Calculated properties

With r2SCAN, we obtain for the calcium copper phosphide CaCu2P2 (P-3m1) a density of states N(E) averaged over approximately EF ± 0.2 eV of 0.660 states/eV per atom, a ħω_p (directional average) of 4.511 eV, an ab-plane unscreened plasma frequency of 5.079 eV, a free-carrier plasma energy in the c direction of 3.073 eV, a direction-averaged ρλ of 11.66 10⁻¹⁶ Ω m² and a ρ0λ within the basal plane of 9.256 10⁻¹⁶ Ω m².
Calculations on Ra2LaMoO6 (Fm-3m) (-1.5% biaxial strain in the (001) plane) with LDA yield a density of states N(E) averaged over approximately EF ± 0.2 eV of 0.376 states/eV per atom.
Calculations on CrB-type YGe (+1.6% biaxial strain in (001), no Poisson relaxation) with HSEsol yield a density of states N(E) averaged over approximately EF ± 0.2 eV of 0.385 states/eV per atom, an average electron speed at the Fermi level of 5.796 10⁵ m/s, a strain-induced change in total energy of 7.865 meV atom⁻¹ and a mean in-plane stress (negative in compression) of 3.361 GPa.
With WC, we obtain for the titanium oxide TiO (P-62m) a density of states N(E) averaged over approximately EF ± 0.2 eV of 0.166 states/eV per atom.
Calculations on W3VC2N2 (R-3m) (on the lattice of Ti3VC2N2) with PBEsol yield a density of states N(E) averaged over approximately EF ± 0.2 eV of 0.553 states/eV per atom.
With HSE12, we obtain for GaAl3N3Sb (Cm) (remark: doubtful) a density of states N(E) averaged over approximately EF ± 0.2 eV of 0.137 states/eV per atom.
With r2SCAN+D3(BJ)-ATM, we obtain for rutile IrO2 (shear strain of +2.25% between the [100] and [001] directions) a density of states N(E) averaged over approximately EF ± 0.2 eV of 0.477 states/eV per atom, a strain-induced change in total energy of 1.946 meV atom⁻¹ and a shear stress component of 2.619 GPa.
Calculations on WPt5 intermetallic (P-62m) (at 3 gigapascals) with OFR2 yield a density of states N(E) averaged over approximately EF ± 0.2 eV of 1.065 states/eV per atom.
With LDA, we obtain for ZrIr2Ga (P4/mmm) a density of states N(E) averaged over approximately EF ± 0.2 eV of 0.340 states/eV per atom.
With r2SCAN, we obtain for MgLu2Zn intermetallic (P4/mmm) (cell parameters taken from MgLa2Zn) a density of states N(E) averaged over approximately EF ± 0.2 eV of 0.734 states/eV per atom, an average electron speed at the Fermi level of 3.976 10⁵ m/s, a ħω_p (directional average) of 4.102 eV, an ab-plane unscreened plasma frequency of 4.174 eV, a free-carrier plasma energy in the c direction of 3.952 eV and a direction-averaged ρλ of 15.20 10⁻¹⁶ Ω m².
Calculations on Ba2SrZn2 intermetallic (P-3m1) with vdW-DF3-opt2 yield a density of states N(E) averaged over approximately EF ± 0.2 eV of 1.220 states/eV per atom.
Calculations on NbMn4Al intermetallic (F-43m) with HSE06 yield a density of states N(E) averaged over approximately EF ± 0.2 eV of 0.077 states/eV per atom, a spin polarization ratio near the Fermi energy of 37.27 % and a max. atomic spin moment ms of 4.107 Bohr magnetons.